According to r2SCAN, Ge (space group P43212) has a density of 5.770 g/cm^3, a mean nearest-neighbour (NN) spacing of 2.484 Å, a unit-cell edge length a of 5.946 Å, a c lattice constant of 7.095 Å and a shortest distance between germanium and a neighbouring atom of 2.484 Å. In experiments on it, the density is 5880 kg/m³ (γ, tP12, metastable, decompressed from high pressure) and a = 5.93, c = 6.98 Å (γ, tP12, metastable, decompressed from β-Ge).
At the r2SCAN level, O1 Sr3 Zn1 (space group Pm-3m) shows a density of 4.165 g/cm^3, a mean nearest-neighbour (NN) spacing of 2.793 Å, a unit-cell edge length a of 5.158 Å and an avg. NN distance at the Sr site (2 neighbors) of 2.579 Å.
At the r2SCAN level, Ca4 Mg1 (space group I4/m) shows a density of 1.585 g/cm^3 and a mean nearest-neighbour (NN) spacing of 3.448 Å.
According to HSE06, Au1 In1 Se2 (space group R-3m) has a density of 7.041 g/cm^3, a mean nearest-neighbour (NN) spacing of 2.493 Å, a unit-cell edge length a of 4.089 Å, a c lattice constant of 22.95 Å and an avg. NN distance at the In site (6 neighbors) of 2.754 Å.
At the HSE06 level, KNaRb2Se2 (space group P4mm) shows a density of 2.912 g/cm^3, a mean nearest-neighbour (NN) spacing of 3.079 Å, a unit-cell edge length a of 5.136 Å, a c lattice constant of 8.453 Å and an avg. NN distance at the Rb site (4 neighbors) of 3.367 Å.
According to r2SCAN, HfPbSi2CGe3 (space group Cm) has a density of 6.675 g/cm^3, a mean nearest-neighbour (NN) spacing of 2.242 Å, a unit-cell edge length a of 13.54 Å, a lattice parameter b of 3.944 Å, a c lattice constant of 6.325 Å and a conventional unit cell angle β of 98.31 deg.
According to r2SCAN, In5 Mg1 Ni4 Sn2 (space group P-42m) has a density of 7.626 g/cm^3, a mean nearest-neighbour (NN) spacing of 2.651 Å, a unit-cell edge length a of 6.153 Å, a c lattice constant of 6.157 Å, an average distance from Mg to its 4 nearest neighbors of 2.709 Å and an average distance from Sn to its 4 nearest neighbors of 2.635 Å.
According to r2SCAN, Mg3Rh2CuIn3 (space group P-62m) has a density of 7.264 g/cm^3, a mean nearest-neighbour (NN) spacing of 2.730 Å, a unit-cell edge length a of 7.550 Å, a c lattice constant of 3.180 Å and an avg. NN distance at the Cu site (11 neighbors) of 2.803 Å.
According to PBEsol, Ba2 Cl2 La2 O1 S3 (space group Pm) has a density of 3.815 g/cm^3, a mean nearest-neighbour (NN) spacing of 2.734 Å, a unit-cell edge length a of 6.719 Å, a lattice parameter b of 4.530 Å, a c lattice constant of 10.52 Å and a conventional unit cell angle β of 91.47 deg.
At the r2SCAN level, Zr3Nb3Ir2 (space group Pmm2) shows a density of 10.63 g/cm^3, a mean nearest-neighbour (NN) spacing of 2.686 Å, a unit-cell edge length a of 5.223 Å, a lattice parameter b of 5.320 Å, a c lattice constant of 5.267 Å and an avg. NN distance at the Zr site (14 neighbors) of 3.064 Å.
According to PBEsol, Al1 Mn2 Sc2 (space group Immm) has a density of 4.696 g/cm^3, a mean nearest-neighbour (NN) spacing of 2.438 Å, a unit-cell edge length a of 4.140 Å, a lattice parameter b of 4.905 Å, a c lattice constant of 7.898 Å and an avg. NN distance at the Mn site (10 neighbors) of 2.665 Å.
At the r2SCAN level, C1 Ca1 Cu1 N1 (space group P4/nmm) shows a density of 4.666 g/cm^3, a mean nearest-neighbour (NN) spacing of 1.798 Å, a unit-cell edge length a of 3.505 Å, a c lattice constant of 7.510 Å and an avg. NN distance at the Cu site (4 neighbors) of 2.172 Å.
At the HSE06 level, Cu1 O3 Ta1 (space group C2/m) shows a density of 6.876 g/cm^3, a mean nearest-neighbour (NN) spacing of 1.849 Å, a unit-cell edge length a of 9.567 Å, a lattice parameter b of 8.562 Å, a c lattice constant of 6.904 Å and a conventional unit cell angle β of 87.78 deg.
At the r2SCAN level, Ca2 Si3 (space group C2/m) shows a density of 2.358 g/cm^3, a mean nearest-neighbour (NN) spacing of 2.578 Å, a unit-cell edge length a of 6.065 Å, a lattice parameter b of 5.919 Å, a c lattice constant of 6.485 Å and a conventional unit cell angle β of 95.87 deg.
At the PBEsol level, C1 Ge3 Si1 Sn3 (space group Pm) (remark: doubtful: this method may have relaxed the cell to another structure than the given one) shows a density of 5.451 g/cm^3, a mean nearest-neighbour (NN) spacing of 2.290 Å, a unit-cell edge length a of 7.238 Å, a lattice parameter b of 3.957 Å, a c lattice constant of 7.368 Å and a conventional unit cell angle β of 117.6 deg.
According to r2SCAN, Al1 Ca2 N1 O2 (space group Cmc21) has a density of 2.901 g/cm^3, a mean nearest-neighbour (NN) spacing of 1.986 Å, a unit-cell edge length a of 10.39 Å, a lattice parameter b of 6.147 Å, a c lattice constant of 5.489 Å and an avg. NN distance at the Ca site (4 neighbors) of 2.293 Å.
At the r2SCAN level, Al1 In1 Mn1 (space group Imma) (remark: not the ground state) shows a density of 5.521 g/cm^3, a mean nearest-neighbour (NN) spacing of 2.689 Å, a unit-cell edge length a of 5.667 Å, a lattice parameter b of 6.482 Å, a c lattice constant of 6.443 Å and an average distance from Al to its 10 nearest neighbors of 2.935 Å.
At the r2SCAN level, GeHfO3 (space group R3m) shows a density of 7.139 g/cm^3, a mean nearest-neighbour (NN) spacing of 1.983 Å, a unit-cell edge length a of 5.762 Å, a c lattice constant of 7.258 Å and an avg. NN distance at the Ge site (3 neighbors) of 1.977 Å.
According to r2SCAN, La1 Sb2 Zn2 Zr1 (space group P-3m1) has a density of 7.122 g/cm^3, a mean nearest-neighbour (NN) spacing of 2.779 Å, a unit-cell edge length a of 4.320 Å, a c lattice constant of 8.722 Å and an avg. NN distance at the Zn site (7 neighbors) of 2.882 Å.
At the PBEsol level, Rh1 Ta1 (space group P21/m) shows a density of 15.17 g/cm^3, a mean nearest-neighbour (NN) spacing of 2.613 Å, a unit-cell edge length a of 2.814 Å, a lattice parameter b of 4.554 Å, a c lattice constant of 4.876 Å and a conventional unit cell angle β of 95.95 deg.
At the r2SCAN level, Ag5 Ba2 Bi1 S3 Se3 (space group Cm) shows a density of 6.434 g/cm^3, a mean nearest-neighbour (NN) spacing of 2.708 Å, a unit-cell edge length a of 14.07 Å, a lattice parameter b of 4.320 Å, a c lattice constant of 11.55 Å and a conventional unit cell angle β of 94.69 deg.
At the HSE06 level, P1 Rb3 Se4 (space group I-43m) shows a density of 3.495 g/cm^3, a mean nearest-neighbour (NN) spacing of 2.660 Å, a unit-cell edge length a of 8.307 Å and an avg. NN distance at the P site (4 neighbors) of 2.218 Å.
At the r2SCAN level, Ag1 Ge1 O4 Sc1 (space group I-4) shows a density of 4.216 g/cm^3, a mean nearest-neighbour (NN) spacing of 1.876 Å, a unit-cell edge length a of 5.255 Å, a c lattice constant of 8.256 Å and an avg. NN distance at the Sc site (4 neighbors) of 1.980 Å.
At the r2SCAN level, InTaSe4 (space group P2/c) shows a density of 6.782 g/cm^3, a mean nearest-neighbour (NN) spacing of 2.559 Å, a unit-cell edge length a of 5.970 Å, a lattice parameter b of 7.684 Å, a c lattice constant of 6.538 Å and a conventional unit cell angle β of 92.95 deg.
According to r2SCAN, LaY2TiO (space group P4/mmm) has a density of 5.497 g/cm^3, a mean nearest-neighbour (NN) spacing of 2.595 Å, a unit-cell edge length a of 4.701 Å, a c lattice constant of 5.203 Å and an avg. NN distance at the Ti site (12 neighbors) of 3.445 Å.
According to r2SCAN, Ga1 S1 (space group Pnnm) has a density of 3.700 g/cm^3, a mean nearest-neighbour (NN) spacing of 2.318 Å, a unit-cell edge length a of 5.475 Å, a lattice parameter b of 9.135 Å, a c lattice constant of 3.653 Å and an avg. NN distance at the Ga site (4 neighbors) of 2.357 Å. Experiment gives Ga1 S1 (hexagonal (lamellar), P63/mmc) a density of 3.86 g/cm³.
At the r2SCAN level, ordered Ga1.5Al0.5PBi (space group Amm2) shows a density of 5.795 g/cm^3, a mean nearest-neighbour (NN) spacing of 2.498 Å, a unit-cell edge length a of 4.158 Å, a lattice parameter b of 8.298 Å, a c lattice constant of 11.89 Å and an avg. NN distance at the Bi site (4 neighbors) of 2.676 Å.
At the r2SCAN level, Au3 Ir1 (space group Pm-3m) shows a density of 19.60 g/cm^3, a mean nearest-neighbour (NN) spacing of 2.862 Å, a unit-cell edge length a of 4.048 Å and an avg. NN distance at the Au site (12 neighbors) of 2.862 Å.
According to r2SCAN, Cl2 Cs2 I2 Mg1 (space group I4/mmm) has a density of 3.895 g/cm^3, a mean nearest-neighbour (NN) spacing of 2.994 Å, a unit-cell edge length a of 5.317 Å, a c lattice constant of 18.55 Å, an average Cl nearest-neighbor distance of 2.658 Å and an average I nearest-neighbor distance of 2.899 Å.
According to r2SCAN, S2 Sn1 Zn1 (space group P3m1) has a density of 4.434 g/cm^3, a mean nearest-neighbour (NN) spacing of 2.443 Å, a unit-cell edge length a of 3.877 Å, a c lattice constant of 7.141 Å and an avg. NN distance at the Zn site (10 neighbors) of 3.271 Å.
At the r2SCAN level, Ba2 F2 Nb2 O1 Se2 (space group I4/mmm) shows a density of 6.319 g/cm^3, a mean nearest-neighbour (NN) spacing of 2.494 Å, a unit-cell edge length a of 4.279 Å and an avg. NN distance at the Nb site (2 neighbors) of 2.140 Å.
According to r2SCAN, Fe3 Ga1 Zn2 (space group P6/mmm) (remark: not the ground state) has a density of 6.663 g/cm^3, a mean nearest-neighbour (NN) spacing of 2.521 Å, a unit-cell edge length a of 5.003 Å, a c lattice constant of 4.231 Å and an avg. NN distance at the Zn site (9 neighbors) of 2.670 Å.